Simulation summary

[hybrid DFT (HSE06)] Au2PtZn in P4mm, tetragonal, Al(Zn), 12.5% Al substitution: density of electronic states g(E) within roughly 0.4 eV on either side of the Fermi level = 0.251 states/eV per atom
[hybrid DFT (HSE06)] CeCu2In in Fm-3m, cubic: density of electronic states g(E) within roughly 0.4 eV on either side of the Fermi level = 0.298 states/eV per atom
[r2SCAN+SOC] Ti4N5 in I4/m, V substituting for Ti, 1 in 16: density of electronic states g(E) within roughly 0.4 eV on either side of the Fermi level = 0.256 states/eV per atom
[DFT (r2SCAN)] NbSbSi in P4/nmm, tetragonal: density of electronic states g(E) within roughly 0.4 eV on either side of the Fermi level = 0.199 states/eV per atom
[rVV10] alpha-stannous oxide in P4/nmm, tetragonal, Te(Sn), substituted fraction x = 1/16: density of electronic states g(E) within roughly 0.4 eV on either side of the Fermi level = 0.070 states/eV per atom
[rVV10] BiGe2InTe5 in P3m1, trigonal: density of electronic states g(E) within roughly 0.4 eV on either side of the Fermi level = 0.334 states/eV per atom
[r2SCAN+SOC] S4Se4Sn3Ta in P2/m, monoclinic, Te(S) (next to 2 Sn and 1 Ta), substituted fraction x = 1/8: density of electronic states g(E) within roughly 0.4 eV on either side of the Fermi level = 0.190 states/eV per atom
[DFT (r2SCAN)] C2Hf2N3Ti3 in R-3m, rhombohedral, W(Hf), substituted fraction x = 1/8: density of electronic states g(E) within roughly 0.4 eV on either side of the Fermi level = 0.329 states/eV per atom
[DFT-PBEsol] CrNi7 in Fm-3m, neutral C interstitial, 32-atom cell: density of electronic states g(E) within roughly 0.4 eV on either side of the Fermi level = 1.489 states/eV per atom, spin polarization near the Fermi level = -3.81 %, total spin moment m_s of the cell = 15.52 μ_B, maximum local spin moment = 1.834 μ_B
[DFT (LDA)] C2Ta3Zn in P63/mmc, hexagonal: density of electronic states g(E) within roughly 0.4 eV on either side of the Fermi level = 0.397 states/eV per atom
[hybrid DFT (HSE06)] IrPt in P4/nmm, tetragonal (remark: doubtful: the average over energy may be far from the value at the Fermi level itself, and can even change the other way): density of electronic states g(E) within roughly 0.4 eV on either side of the Fermi level = 0.795 states/eV per atom
[HISS] Al11Ti4Zn in P4mm, tetragonal, vanadium substitutional on Ti (site 1 of 4), 25% V substitution: density of electronic states g(E) within roughly 0.4 eV on either side of the Fermi level = 0.240 states/eV per atom
[DFT-PBEsol] Cr3Nb3Ta in P6mm, hexagonal: density of electronic states g(E) within roughly 0.4 eV on either side of the Fermi level = 0.971 states/eV per atom, alloy formation enthalpy from the P6/mmm parent compounds Ta4Cr3 and Nb4Cr3 = 2.563 meV per atom
[hybrid DFT (HSE06)] F6GaPd in P-1, triclinic: density of electronic states g(E) within roughly 0.4 eV on either side of the Fermi level = 0.318 states/eV per atom
[AM05] Cu2LuO4 in I41/a, tetragonal (remark: doubtful: the run may have ended in a false, metastable or unconverged electronic or spin state): density of electronic states g(E) within roughly 0.4 eV on either side of the Fermi level = 0.490 states/eV per atom, maximum local spin moment = 0.001 μ_B
[DFT-PBEsol] Ga2SiTa5 in Fmmm, orthorhombic (remark: doubtful: it relaxed to a cell whose proportions differ from the given one's by over 8%): density of electronic states g(E) within roughly 0.4 eV on either side of the Fermi level = 0.421 states/eV per atom
[DFT (r2SCAN)] Ga5Mn6 in P63/mmc, hexagonal, H(i)^0, 44 atoms/cell: density of electronic states g(E) within roughly 0.4 eV on either side of the Fermi level = 0.570 states/eV per atom, spin polarization near the Fermi level = -42.74 %, total spin moment m_s of the cell = 81.68 μ_B, maximum local spin moment = 3.651 μ_B
[SOGGA] HfN2Nb in P-6m2, hexagonal, P(N) (next to 3 Hf and 3 Nb), substituted fraction x = 1/24: density of electronic states g(E) within roughly 0.4 eV on either side of the Fermi level = 0.298 states/eV per atom
[hybrid DFT (HSE06)] Al4Pd5Pt7 in Amm2, orthorhombic: density of electronic states g(E) within roughly 0.4 eV on either side of the Fermi level = 0.409 states/eV per atom
[DFT (LDA)] LaMg8Zn4 in I4/mmm, tetragonal, H(i)^0, 52 atoms/cell (remark: doubtful): density of electronic states g(E) within roughly 0.4 eV on either side of the Fermi level = 0.304 states/eV per atom
[SCAN] NiPdCuSn in F-43m: density of electronic states g(E) within roughly 0.4 eV on either side of the Fermi level = 0.496 states/eV per atom
[DFT-PBEsol] strontium disilicide in R-3m, rhombohedral: density of electronic states g(E) within roughly 0.4 eV on either side of the Fermi level = 0.209 states/eV per atom
[HSE03] Nb3Te in Pm-3n, cubic: density of electronic states g(E) within roughly 0.4 eV on either side of the Fermi level = 0.445 states/eV per atom
[WC] Ag2AlInPd2Zr2 in P-4m2, tetragonal, V(Al)^0, 32 atoms/cell: density of electronic states g(E) within roughly 0.4 eV on either side of the Fermi level = 0.482 states/eV per atom